With DD-r2SCAN, we obtain for a substitutional Sn atom adjacent to a substitutional Ga atom (Sn_Si–Ga_Si) in diamond cubic Si (lowest formation energy configuration for each q) (remark: the pair may not be bound) a transition level ε(0/-1) measured from the VBM of 0.22 eV, a linear pressure coefficient of ε(0/-1) − E_VBM of -2 meV/GPa and a pressure dependence of the (0/-1) level depth below E_C, d(E_C − E_T)/dP of -15 meV/GPa. With DD-RSH-CAM, we obtain for an Ag substitutional on Mo (Ag_Mo) in 3R-MoS2 (remark: less sure for a partly filled d or f shell) a transition level ε(0/-1) measured from the VBM of 0.40 eV and a transition level ε(0/-1) measured down from the CBM of 0.92 eV.